Simulation summary

At the HSE06-D3(BJ)//r²SCAN+rVV10 level, the reaction Si-O-H* + GaMe3 → Si-O-GaMe2* + CH4 (next cycle's ligand exchange; following O-H* + SiCl4 → O-SiCl3* + HCl and then O-SiCl3* + H2O → O-SiCl2(OH)* + HCl and then O-SiCl2(OH)* + H2O → O-SiCl(OH)2* + HCl and then O-SiCl(OH)2* + H2O → O-Si(OH)3* + HCl; the grafted Si is bonded to one O of the surface) on α-cristobalite SiO2(101) with 4.9 single silanols per nm² (1.63 nm² cell) shows an energy of the slab's lowest unoccupied state relative to the vacuum level after reaction and removal of any gas-phase product of -1.41 eV.